Compound, Theory, Remark, Activation energy for penetration of the sheet from the site where it lands [eV]
"lone zinc atom on a free-standing one-layer 1T-ZrS2 membrane with two S vacancies, one in each face and as near each other as possible", RPBE on r²SCAN+rVV10 geometries, not checked against measurements; the empty opening is metastable, 0.96